Simulation summary

According to PBEsol, with HSE06's band energies, KHoS2 (R-3m) (carriers: electrons) has an electrons' density-of-states mass on HSE06's bands of 1.34 mₑ.